Computed values

Crystal & Symmetry & System & Functional & Remark & Result \\
\hline
AlTaO4 & C2/m & (001) surface, 12.4 Å film & DFT (PBE) & - & E$_{vac}$ − E$_{VBM}$ 6.8 eV \\
trigonal GaAlNP & #156 & (11$\bar{2}$0)-oriented surface, 3.5-Å-thick slab & PBE+D4 & - & E$_{vac}$ − E$_{VBM}$ 5.7 eV \\
orthorhombic SiO$_2$ (silicon dioxide) & #46 & neutral Si vacancy ($\mathrm{V_{Si}}$), O-rich case, periodic cell with 48 atoms & DFT (PBEsol) & - & formation energy E$_f$ 7.8 eV \\
cubic NbC (niobium(IV) carbide) & #216 & (110)-oriented surface, 8.6-Å-thick slab & rSCAN & - & N(E) within ~0.2 eV of E$_F$ 0.336 states/eV per atom \\
rock-salt scandium mononitride & - & (001)-oriented surface, 11.3-Å-thick slab & PW91 & doubtful: it includes the strain energy of another functional's geometry & surface formation energy 1.3 J/m² \\
hexagonal AuAg & #187 & - & EAM (force field) & - & volume per atom 17 Å³ per atom \\
orthorhombic TiMo$_2$ & #69 & (001)-oriented surface, 13.1-Å-thick slab & DFT (PBEsol) & - & workfunction 4.9 eV \\
rhombohedral ordered AlP$_{0.6}$As$_{0.4}$ & #160 & Sn dopant on an As site ($\mathrm{Sn_{As}}$) (site 1 of 2), 1 out of 8 & DFT-LDA & doubtful: the moment doesn't fit the electron count, so bands are partly filled on this k-mesh & calculated E$_{gap}$ (HOMO-LUMO) 0.000 eV \\